With BEEF-vdW on rev-vdW-DF2 geometries, we obtain for an ordered monolayer of the carboxylic acid C3H6O2 (R-COOH → RCOO* + H*, R = ethyl, H* on a surface anion) on clean anatase TiO₂(101) surface (packing density 5.17 molecules/nm², 2 per supercell) (remark: not checked against measurements; protons moved, so the layer isn't quite the equation's product) an energy of reaction per attached molecule starting from the unfunctionalised substrate and the gas (negative if downhill) of -1.01 eV.

Calculations on an O-vacancy defect in an electrode/orthorhombic Hf₀.₅Zr₀.₅O₂/electrode sandwich (both electrodes TiN(111), extra O: 5.6 atoms nm⁻²) (site bound to 2 Hf and 2 Zr in the o-Hf₀.₅Zr₀.₅O₂ layer, 6.3 Å away from the electrode's terminating plane at interface 1, defect density 6.3 × 10¹³ cm⁻²) with HSE06 (remark: one site in one model; another charge is nearly as low; includes a false magnetism of the electrode) yield a charge state adopted at the electrode's Fermi energy of -2 e, a ΔN_Bader of the electrode due to the defect (positive for electrons gained) of -0.91 and a d_min(Zr–Hf) across the vacancy of 3.34 Å.

Calculations on the gas-phase reaction Al(CH3)BrCl → Al(CH3)Br + Cl with CCSD(T)//PBE0-D3(BJ) (remark: not checked against measurements) yield a reaction enthalpy at 298 K of 490.7 kJ/mol.

With HSE06 on r²SCAN geometries, we obtain for an O atom (bonded to 2 Ga and 1 Zn; 3.12 Å from the defect) at an O vacancy holding one H (charge -1; as H on metal; the missing O was bonded to 2 Ga and 1 Zn; nearest metals Ga at 1.6 Å, Zn at 1.7 Å, Ga at 2.1 Å, Ga at 3.1 Å and Zn at 3.5 Å) in amorphous InGaZnO4 (cooled at 3 K/ps) (remark: such values missed their lab check; a learned potential made the glass; it may ionize in a larger cell; metals trap two of the electrons, and in HSE06 such forms are almost never as stable as charge +1) a C_Q(¹⁷O) of 5.58 MHz.

With ωB97M-V//ωB97X-D3(BJ), we obtain for the homogeneous gas-phase reaction of the Ti(N(CH₃)₂)4 precursor with SiH₄ (silylated product Ti(N(CH₃)₂)3(SiH₃), byproduct HN(CH₃)₂) an Eckart tunneling correction factor for the highest transition state at 100 °C of 1, an Eckart tunneling correction factor for the highest transition state at 200 °C of 1, an Eckart tunneling correction factor for the highest transition state at 300 °C of 1 and an Eckart tunneling correction factor for the highest transition state at 400 °C of 1.

With r²SCAN + T-matrix and Boltzmann transport, we obtain for C on O's site in rutile SnO2 (P42/mnm) (charge +4, C relaxed off the site, like an interstitial beside a vacancy, no free-carrier scattering, averaged over directions) (remark: this method missed its lab check on dopants that give free carriers; the defect's scattering is probably a little low) a κ_lat(300 K) at a defect concentration of 1×10¹⁷ cm⁻³ of 47.0 W m-1 K-1, a κ_ph (T = 300 K, n_def = 1 × 10¹⁸ cm⁻³) of 45.8 W m-1 K-1, a phonon thermal conductivity at 300 K and a defect density of 1 × 10¹⁹ cm⁻³ of 37.8 W m-1 K-1, a lattice heat conductivity for 1 × 10²⁰ defects per cubic centimetre at 300 K of 18.6 W m-1 K-1 and a lattice thermal conductivity at 300 K for a defect concentration of 1 × 10²¹ cm⁻³ of 5.98 W m-1 K-1.

With GGA-PBEsol, we obtain for polar o-Hf₀.₅Zr₀.₅O₂ with 3.12% of the cations replaced by Si (zero stress, one Zr₁₆Hf₁₅SiO₆₄ SQS supercell, coherent switching path through the t-phase) (remark: the same calculation in r2SCAN+rVV10 missed its lab check; real films switch at far lower fields) a theoretical intrinsic coercivity from the steepest slope of the polarization-reversal path, forward of 10.0 MV/cm and a homogeneous-switching coercive field from the path's steepest slope, backward of 9.1 MV/cm.

With HSE06 ΔSCF on r²SCAN geometries, we obtain for a B atom occupying a Si lattice site neighboring a P atom occupying a Si lattice site (B(Si)–P(Si)) in β-silicon nitride (P6₃/m) (charge 0, atom: N with 1 P at 1.63 Å, 1 Si at 1.76 Å and 1 B at 1.77 Å, 1.6 Å from the defect) (remark: such values missed their lab check) a N 1s core-level shift relative to the same site in the perfect crystal of 0.29 eV and a ΔE_B(N 1s) relative to the perfect-crystal N site average of 0.39 eV.